Formula & Space group & Case & Method & Remark & Result & experimental value \\
\hline
Ti$_4$Co$_7$Ge$_6$ & Im$\bar{3}$m, no. 229 & Ru dopant on a Co site (Ru$_\text{Co}$) (6-fold site), 7.14% Ru doping & r²SCAN & doubtful: the average over energy may be far from the value at the Fermi level itself, and can even change the other way & average DOS within approximately ±0.4 eV of the Fermi level 0.462 states/eV per atom & - \\
SiC & P3m1, no. 156 & P dopant on a C site (P$_\text{C}$) (site 2 of 5), site fraction 1/20 & PBE+D3(BJ) & - & calculated largest E$_g$ near the Fermi energy 0.819 eV; calculated energy separation between the highest filled and lowest empty states 0.000 eV & undoped SiC (hexagonal, P63mc): band gap 3.26 eV \\